DFT results

r2SCAN with semicore states predicts that an O atom (bonded to 2 In and 2 Ga at 1.90 to 2.30 Å) in amorphous InGaZnO4 (cooled at 270 K/ps) (defect-free, quenched sample 1) (remark: such values missed their lab check; a learned potential made the glass) has a quadrupole coupling C_Q of ¹⁷O of 1.12 MHz.